Computed values

- beryllium mercury sulfide BeHgS2 in P-4m2, -2.25% strain along the [001] axis, no transverse cell relaxation: DFT-PBEsol energy relative to the unstrained cell 3.855 meV/atom, uniaxial stress, positive in tension -2.761 GPa
- Li2PbGeS3Se in Cm, +1% biaxial strain in the (010) plane: DFT (LDA) energy relative to the unstrained cell 1.026 meV/atom, mean in-plane stress, positive in tension 0.792 GPa
- Al4P3Sb in Amm2, -1% uniaxial strain along [100]: DFT-PBEsol energy relative to the unstrained cell 0.785 meV/atom, uniaxial stress, positive in tension -1.117 GPa
- α-Ti, -0.5% [11-20] uniaxial strain: MACE-MPA-0 (machine-learned potential) energy relative to the unstrained cell 0.101 meV/atom, uniaxial stress, positive in tension -0.373 GPa
- Al4S4TeSe in Cm, (100)-plane biaxial strain: -4.5%, cell clamped out of plane: r2SCAN+D3(BJ) energy relative to the unstrained cell 51.38 meV/atom, mean in-plane stress, positive in tension -8.923 GPa
- rock-salt ZnO in Fm-3m, +0.75% uniaxial strain along [001]: SCAN+rVV10 energy relative to the unstrained cell 0.197 meV/atom, uniaxial stress, positive in tension 0.793 GPa
- hexagonal-diamond Ge in P6_3/mmc, ε_biax = +0.8% in the (0001) plane: DFT-PBEsol energy relative to the unstrained cell 1.507 meV/atom, mean in-plane stress, positive in tension 1.201 GPa
- gallium oxide GaO in Immm, ε_biax = +3% in the (001) plane: PET-OMat-S (machine-learned potential) energy relative to the unstrained cell 16.60 meV/atom, mean in-plane stress, positive in tension 6.018 GPa
- NbPO5 in P4/nmm, +0.8% biaxial strain in the (100) plane: SevenNet-0+D3(BJ) (machine-learned potential) energy relative to the unstrained cell 1.103 meV/atom, mean in-plane stress, positive in tension 1.746 GPa
- Zn2Hg4S3Se3 in P3m1, ε_biax = -2.25% in the (0001) plane: DFT (LDA) energy relative to the unstrained cell 6.992 meV/atom, mean in-plane stress, positive in tension -2.060 GPa
- Pb4STe3 in C2/m, +1.5% strain along the [010] axis, no transverse cell relaxation: MACE-MPA-0 (machine-learned potential) energy relative to the unstrained cell 1.504 meV/atom, uniaxial stress, positive in tension 0.955 GPa
- cubic ZrBaO3, -1% [001] uniaxial strain: rigid-ion Morse (force field) energy relative to the unstrained cell 1.663 meV/atom, uniaxial stress, positive in tension -3.672 GPa
- Mg2HgZn2Se5 in R3m, +2% uniaxial strain along [11-20]: PET-OMat-S+D3(BJ) (machine-learned potential) energy relative to the unstrained cell 1.526 meV/atom, uniaxial stress, positive in tension 0.955 GPa
- cadmium mercury zinc selenide Cd2HgZnSe4 in Cm, ε_biax = -0.8% in the (001) plane: Stillinger-Weber (force field) energy relative to the unstrained cell 1.036 meV/atom, mean in-plane stress, positive in tension -0.783 GPa
- yttrium scandium indium nitride Y2ScInN4 in Pmm2, -2.4% [001] uniaxial strain: DFT-r2SCAN energy relative to the unstrained cell 8.061 meV/atom, uniaxial stress, positive in tension -7.984 GPa
- Ga2O3 in Pbcn, -1% biaxial strain in the (100) plane: DFT-r2SCAN energy relative to the unstrained cell 2.043 meV/atom, mean in-plane stress, positive in tension -3.503 GPa